Simulation summary

[PBEsol] Au5In (No. 155) (remark: without LO-TO splitting): maximum zone-center phonon frequency (no LO-TO splitting) = 144 cm^-1
[r2SCAN] Si3Ni2 (I4/mmm) (remark: without LO-TO splitting): maximum zone-center phonon frequency (no LO-TO splitting) = 482 cm^-1
[r2SCAN] CoPt2Ni2 (No. 107) (remark: without LO-TO splitting): maximum zone-center phonon frequency (no LO-TO splitting) = 255 cm^-1
[EAM (force field)] L12 TiPd3 (Pm-3m) (remark: without LO-TO splitting): maximum zone-center phonon frequency (no LO-TO splitting) = 249 cm^-1
[MACE-MPA-0+D3(BJ) (machine-learned potential)] Ba2CuAgCd2S5 (No. 8), ε_biax = +2.25% in the (001) plane (remark: without LO-TO splitting): maximum zone-center phonon frequency (no LO-TO splitting) = 286 cm^-1
[PBEsol] Al4PN2Sb (No. 6) (remark: without LO-TO splitting): maximum zone-center phonon frequency (no LO-TO splitting) = 661 cm^-1
[PET-MAD-S 1.6 (machine-learned potential)] HfGa5 (No. 65) (remark: without LO-TO splitting): maximum zone-center phonon frequency (no LO-TO splitting) = 202 cm^-1
[HSE06] SrIrAl4Si2 (No. 123) (remark: without LO-TO splitting): maximum zone-center phonon frequency (no LO-TO splitting) = 440 cm^-1
[HSE06] WMoRuCu (Pmm2) (remark: without LO-TO splitting): maximum zone-center phonon frequency (no LO-TO splitting) = 258 cm^-1
[PBEsol] GeS2 (germanium disulfide) (No. 122) (remark: without LO-TO splitting): maximum zone-center phonon frequency (no LO-TO splitting) = 396 cm^-1
[r2SCAN+D3(BJ)] ordered Hf0.5Zr0.5SeTe (No. 164), ε_biax = -0.5% in the (0001) plane (remark: without LO-TO splitting): maximum zone-center phonon frequency (no LO-TO splitting) = 234 cm^-1
[AM05] RhPdAs (F-43m) (remark: without LO-TO splitting): maximum zone-center phonon frequency (no LO-TO splitting) = 228 cm^-1
[PET-OMAD-S (machine-learned potential)] Zn2SeTe (R-3m), on the lattice of Sn2SeTe (remark: doubtful: a control may not isolate what it is meant to, or may not be quite as described; without LO-TO splitting): maximum zone-center phonon frequency (no LO-TO splitting) = 184 cm^-1
[PBEsol] Ba2TiSnO6 (No. 12), lattice parameters set to Ba2PbSnO6 values (remark: without LO-TO splitting): maximum zone-center phonon frequency (no LO-TO splitting) = 614 cm^-1
[MACE-MPA-0 (machine-learned potential)] Ti4WRu (No. 123) (remark: without LO-TO splitting): maximum zone-center phonon frequency (no LO-TO splitting) = 289 cm^-1
[PET-OMat-S (machine-learned potential)] PdNiGe (P4/nmm), +1.5% uniaxial strain along [110] (remark: without LO-TO splitting): maximum zone-center phonon frequency (no LO-TO splitting) = 286 cm^-1